First-principles data

ordered InP0.5As0.25Sb0.25 (#82) / GFN1-xTB (tight binding) / cell volume per atom: 29 Å³ per atom
marcasite-type OsN2 / HSE06 / cell volume per atom: 9 Å³ per atom
Ni4Si (Cmmm) / PBEsol / cell volume per atom: 11 Å³ per atom
TiWTa2 (#123) / HSE06 / cell volume per atom: 17 Å³ per atom